Computed values

## ThIr2Si2 [P4/nmm]
r2SCAN results
spectral reflectance R(λ) at 450 nm: 45 %
spectral reflectance R(λ) at 550 nm: 44 %
spectral reflectance R(λ) at 633 nm: 45 %
spectral reflectance R(λ) at 650 nm: 47 %

## CuInSe2 (copper indium diselenide) [No. 156]
r2SCAN+rVV10 results
spectral reflectance R(λ) at 450 nm: 31 %
spectral reflectance R(λ) at 550 nm: 33 %
spectral reflectance R(λ) at 633 nm: 31 %
spectral reflectance R(λ) at 650 nm: 30 %

## PtCu3 [No. 139]
r2SCAN results
spectral reflectance R(λ) at 450 nm: 58 %
spectral reflectance R(λ) at 550 nm: 64 %
spectral reflectance R(λ) at 633 nm: 67 %
spectral reflectance R(λ) at 650 nm: 68 %

## ZnGa5Bi [No. 123]
r2SCAN results
spectral reflectance R(λ) at 450 nm: 85 %
spectral reflectance R(λ) at 550 nm: 88 %
spectral reflectance R(λ) at 633 nm: 88 %
spectral reflectance R(λ) at 650 nm: 88 %